Simulation summary

Task: estimate the r²SCAN ΔSCF on r²SCAN+rVV10 geometries result for a Si atom (in C2H6ClSi; bonded to 2 C and Cl, and to Co of the surface) of reacted SiMe2Cl2 (split into C2H6ClSi (on Co) and Cl (on Co and Si)) on bare CoSi2(111), ending in a Si-Co-Si trilayer (coverage 0.91 per nm²) (remark: its lab check passed, but had no case like this; other products may be lower).
Answer: Si 2p3/2 binding energy (referenced to the Fermi level, calibrated to one measured line) 99.93 eV, silicon 2p3/2 core-electron binding energy shift (ΔCEBE) from the same level in the substrate 0.54 eV, initial-state Si 2p3/2 chemical shift referenced to the substrate signal -0.23 eV and Si 2p3/2 XPS shift due to final-state effects, measured from the substrate's own peak 0.77 eV

Q: What does HSE06 ΔSCF on r²SCAN+rVV10 geometries give for a surface Si atom (bonded to 4 O; 2.1 Å below the surface's top heavy atom; one of 2 alike) of amorphous SiO2 surface at a coverage of 4.1 Si-CH3 groups per nm² (remark: its lab check passed, but had no case like this; one small patch, and a learned potential made the glass)?
A: The Si 2p3/2 binding energy (referenced to the vacuum level, calibrated to one measured line) is 108.11 eV and the silicon 2p3/2 core-electron binding energy shift (ΔCEBE) from the same level in the substrate is 0.01 eV.

Q: What does HSE06 ΔSCF on r²SCAN+rVV10 geometries give for a surface Si atom (bonded to 3 Si, and to B of the adsorbate; 0.3 Å below the adsorbate-free surface's top heavy atom) beside reacted BF3 (split into BF2 (on Si) and F (on Si)) on bare Si(100), with buckled dimers (p(2×2)) (coverage 0.85 per nm²) (remark: its lab check passed, but had no case like this; other products may be lower)?
A: The Si 2p3/2 core ionization energy (relative to the vacuum level of the surface with no adsorbate, calibrated using one experimental peak) is 104.21 eV and the silicon 2p3/2 core-electron binding energy shift (ΔCEBE) from the same level in the substrate is -0.08 eV.

Q: What does RPBE ΔSCF on r²SCAN+rVV10 geometries give for a surface Si atom (bonded to 4 Ni and Si, and to Si of the adsorbate; 0.1 Å above the adsorbate-free surface's top heavy atom) beside intact adsorbed SiH2Cl2 on pristine NiSi(010) in the Pnma setting with b as the smallest lattice parameter (adsorption density 0.89 nm⁻²) (remark: its lab check passed, but had no case like this; the thin slab distorts; the surface is metastable, as it has a lower form; at best metastable, as a reacted form is lower)?
A: The Si 2p3/2 binding energy (referenced to the Fermi level, calibrated to one measured line) is 99.28 eV and the silicon 2p3/2 core-electron binding energy shift (ΔCEBE) from the same level in the substrate is -0.40 eV.

Q: What does PBEsol ΔSCF on r²SCAN+rVV10 geometries give for a Si atom (bonded to 3 H and N) of intact adsorbed SiH3(NiPr2) on clean Ru(0001) (adsorption density 0.99 nm⁻²) (remark: its lab check passed, but had no case like this; at best metastable, as a reacted form is lower; the hole is probably overscreened in this small cell; a charge-transfer final state, so the main line may lie higher)?
A: The Si 2p3/2 binding energy (referenced to the Fermi level, calibrated to one measured line) is 100.88 eV.

Q: What does HSE06 ΔSCF on r²SCAN+rVV10 geometries give for a Si atom (in Cl5Si2; bonded to 2 Cl and Si, and to O of the surface) of reacted Si2Cl6 (split into Cl5Si2 (on O) and Cl (with no bond to the surface)) on amorphous HfO2 with 6.7 OH groups/nm² (adsorption density 0.84 nm⁻²) (remark: its lab check passed, but had no case like this; one small patch, and a learned potential made the glass; other products may be lower)?
A: The Si 2p3/2 core ionization energy (relative to the vacuum level of the surface with no adsorbate, calibrated using one experimental peak) is 106.99 eV.

Task: estimate the r²SCAN ΔSCF on r²SCAN+rVV10 geometries result for a Si atom (bonded to 4 O) of intact adsorbed Si(OEt)4 on clean Ir(111) (adsorption density 0.98 nm⁻²) (remark: its lab check passed, but had no case like this).
Answer: Si 2p3/2 binding energy (referenced to the Fermi level, calibrated to one measured line) 102.54 eV

Task: estimate the HSE06 ΔSCF on r²SCAN+rVV10 geometries result for a surface Si atom (bonded to 3 N, and to S of the adsorbate; 0.3 Å below the adsorbate-free surface's top heavy atom) beside reacted EtSH (split into C2H5S (on N and Si) and H (on Si)) on clean β-Si3N4(0001) slab (adsorption density 0.67 nm⁻²) (remark: its lab check passed, but had no case like this; the surface is metastable, as it has a lower form; other products may be lower).
Answer: Si 2p3/2 core ionization energy (relative to the vacuum level of the surface with no adsorbate, calibrated using one experimental peak) 106.99 eV and silicon 2p3/2 core-electron binding energy shift (ΔCEBE) from the same level in the substrate 0.18 eV